formula; symmetry; theory; remark; result
BaAg2InSn; No. 107; DFT (r2SCAN); -; magnetization M 0.00 Bohr magnetons per atom
DyHgPb; P-62m; DFT (r2SCAN); 4f moments left out; magnetization M 0.00 Bohr magnetons per atom
ScNiIr6; No. 225; DFT (PBEsol); -; "volumetric mass density 18.59 g/cm^3; total density of states (TDOS) at EF 1.31 per eV per atom"
antiperovskite Li3OBr; No. 221; DFT (r2SCAN); without LO-TO splitting; highest optical phonon frequency at Γ 462 cm⁻¹